Calculated properties

DFT (PBE) gives InGaPAs (Pmm2) an atomic volume of 25 Å³/atom. SevenNet-0 (machine-learned potential) predicts that Na$_2$TaNbO$_6$ (R3, no. 146) has a heat of formation of -2.6 eV/atom. DFT (PBEsol) predicts that ilmenite-type MnNiO3 (R-3) (remark: doubtful) has a directional harmonic mean hole mass ⟨1/m$_h$*⟩⁻¹ of 1.381 m_0. DFT (PBE) gives Sc$_6$AlN$_7$ (C2/m, no. 12) (remark: doubtful: the gap is so narrow that the bands may be crossed or inverted) a computed lowest direct band-gap energy E$_{dir}$ of 0.746 eV. DFT (PBEsol) predicts that GeS (R3m, no. 160) ((0001) biaxial strain, ε = -1.5%) has a lowest q = 0 optical phonon frequency ν$_{opt}$ (minus sign if imaginary) of 114.0 cm-1. PET-OMat-S (machine-learned potential) predicts that LuScO3 (R3m) (+1.5% uniaxial strain along [0001]) has an atomic volume of 13 Å³/atom. DFT (PBE) predicts that Sr2NbSnO6 (I4/m) has a DOS near E$_F$ (about ±0.2 eV) of 0.183 states/eV per atom. DFT (PBEsol) predicts that cubic LaAlO$_3$ ((111) biaxial strain, ε = +4.5%) (remark: doubtful) has a directional harmonic mean hole mass ⟨1/m$_h$*⟩⁻¹ of 0.940 m_0.